Within r2SCAN, Ta49Si23 [P422] is found to have a heat of formation of -0.56 eV per atom.
Ta3Sn [P4/nmm, tetragonal] was studied in r2SCAN, where its incompressibility equals 166 GPa.
Within r2SCAN, Nb3C2 [Fddd] is found to have a heat of formation of -0.63 eV per atom.
LiCa2LaSeS3 [Pnma, orthorhombic] was studied in r2SCAN, where its average volume per atom equals 24.3 Å³ per atom.